{"compound": "Cd2Si2AsP3", "space_group": "C2, #5", "system": "(11-1) face, outermost layer As, subsurface CdSi, from the bulk band edges", "method": "r2SCAN", "electron affinity (EA) [eV]": 3.92}